DFT (r2SCAN) run on (100) SrIrPdGa₂ surface in #129, 6.5 Å thick (remark: doubtful) finished: density of states within about 0.2 eV of the Fermi energy = 0.598 states/eV per atom
DFT (r2SCAN) run on Ti₈Nb₂C₇N in #1, closely spaced impurity pair finished: shortest N···N pair distance d_min = 3.031 Å
DFT (r2SCAN) run on ScRhCoSi₂ in #119 finished: lattice constant a = 3.861 Å, lattice constant c = 9.710 Å
HSE06+D3(BJ) run on HfPtS₂Se₂ in #156, neutral lithium interstitial defect (Liᵢ), 24-atom supercell finished: calculated largest energy gap near the Fermi level = 1.226 eV, calculated electronic gap between occupied and empty levels = 0.000 eV
PET-MAD-S 1.6+D3(BJ) (machine-learned potential) run on Mo₃S₃SeTe₂ in #8, neutral tellurium-on-sulfur antisite defect (Te_S) (site 2 of 2), vs. pure elements, 36 atoms/cell finished: formation enthalpy = 1.5 eV
HISS run on ScAgP₂Se₆ in #163 finished: calculated band gap = 3.0 eV
PET-OMAD-S (machine-learned potential) run on AgInBi in #216 finished: v_L (polycrystal) = 2.533 km/s, S-wave velocity of the polycrystalline material = 0.492 km/s, elastic Debye temperature θ_D = 56.58 K
DFT-PBEsol run on Sr₂SnO₄ in #138, sodium-for-tin substitution (Na_Sn), 1 out of 4 finished: ΔE_sub = 6.8 eV
DFT (r2SCAN) run on ZrTi₄Ir in #12 finished: volume per atom = 17 A^3/atom
DFT (r2SCAN) run on (110) TaIr₄Al₅ surface in #123, 8.3 Å thick finished: mean NN distance = 2.546 Å, height difference between the highest and lowest nuclei in the film = 6.656 Å, min. internuclear distance = 2.491 Å
vdW-DF3-opt2 run on SrO₄Cl₂ in #68 finished: calculated direct band gap = 2.584 eV
hybrid DFT (HSE06) run on BaRhCu₂ in #160 (remark: doubtful: the average over energy may be far from the value at the Fermi level itself, and can even change the other way) finished: density of states within about 0.4 eV of the Fermi energy = 0.399 states/eV per atom